Simulation summary

Formula, Space group, System, Functional, Remark, Result
Ti3Cu4Si2, P-62m, -, HISS, -, mean density of states in a window of roughly ±0.2 eV centred on EF 0.321 states/eV per atom
Ba6CaMg, -, "(100)-oriented film, ~10 Å thick ({110} of the parent tetragonal lattice)", r2SCAN, -, workfunction 2.42 eV
monoclinic LaY6LuSi8, Cm, -, r2SCAN, -, bulk modulus B 87 GPa
monoclinic cadmium sulfide (CdS), Cm, "phosphorus replacing sulfur (site 4 of 6), 1-in-24 replacement", r2SCAN, -, substitution energy E_sub 2.59 eV
TaMo2S6, Cm, "sheet, 1 layer", vdW-DF3-opt2, doubtful: it includes the strain energy of another functional's geometry, formation enthalpy -1.03 eV atom⁻¹
monoclinic tungsten tetrachloride (WCl4), C2/m, "neutral vacant chlorine site (site 2 of 3), 40-atom simulation cell", PBEsol, doubtful, total spin moment ms of the cell 0.000 μB; highest spin magnetic moment among all atomic sites 0.000 μB
orthorhombic ZnHf2O5, Cmcm, -, PBEsol, -, electron effective mass 0.48 m_0
rhombohedral Y8GeTe3Se3, R-3m, -, r2SCAN, -, length of lattice vector a 8.313 Å; c-axis lattice parameter 20.95 Å